Calculations on TiCu4In (F-43m) with r2SCAN (remark: metallic, and in good metals electrons carry most of the heat) yield a B/G of 2.35, a vl of 5.06 km s⁻¹, a transverse wave speed cT of 2.64 km s⁻¹, an average elastic wave velocity vm of 2.95 km s⁻¹, a θ_Debye of 366 K and a minimal lattice thermal conductivity (k_min) of 1.0 W/m·K. With r2SCAN, we obtain for LaIrSi2 (Cmcm) a La 5d electron count per atom (filled states) of 2.2, an occupied La 5d band center relative to the Fermi level of -2.71 eV, a La 4f electron count per atom (filled states) of 0.2, an occupied La 4f band center relative to the Fermi level of -1.94 eV, an Ir 5d electron count per atom (filled states) of 8.1 and an occupied Ir 5d band center relative to the Fermi level of -3.19 eV. Calculations on BaZn3Ga2 (C2/m) with r2SCAN yield a ħω_p (intraband, unscreened) of 4.09 eV, an unscreened plasma energy (minimum over polarisation directions) of 3.24 eV, a lowest bulk plasmon energy of 11.52 eV, a percentage of solar radiation absorbed by an opaque slab of 37 %, a visible light transmittance of a 10 nm film of 13 % and a width of the photon-energy range with hyperbolic dispersion of 0.00 eV. Calculations on Rb3ScO3 (C2/m) with r2SCAN + spin-orbit coupling yield a valence-band spin splitting of 0.00 meV, a linear spin-splitting coefficient for holes of 0.00 eV Å, a conduction-electron spin splitting of 0.00 meV and a conduction band spin splitting parameter αc of 0.00 eV Å.